Calculated properties

| Crystal | Symmetry | System | Theory | Remark | Result |
|---|---|---|---|---|---|
| NdTiGe | P4/nmm, no. 129 | - | r2SCAN | 4f moments left out | magnetization M 0.6 μB per atom |
| NaYO₂ | R3̄m, no. 166 | window: 120 400 | PBEsol | - | frequency of the most intense Raman mode in the 120–400 cm⁻¹ range 363 cm^-1; Raman scattering efficiency of the strongest peak in the 120–400 cm⁻¹ range 97.8 10⁻⁹ per cm and steradian; differential Raman cross-section per unit volume summed over all non-LO lines between 120 and 400 cm⁻¹ 97.8 10⁻⁹ per cm and steradian; fraction of the full spectrum's integrated Raman intensity due to the strongest line from 120 to 400 cm⁻¹ 84 %; highest Γ-point phonon frequency without LO–TO splitting 475 cm^-1 |
| Ti₂H₅ | R3̄m, no. 166 | - | PBEsol with the coupling to phonons | - | Sommerfeld coefficient 8.66 mJ/(mol K²) |
| IrCuBe₂ | Fm3̄m, no. 225 | - | PBEsol | - | logarithmic average phonon frequency ω_log 21.5 meV; λ⟨ω²⟩ 369 meV² |